Simulation summary

SrMg8Al4 (space group I4/mmm)
functional: r²SCAN
G-modulus: 31 GPa
Young's modulus of elasticity: 76 GPa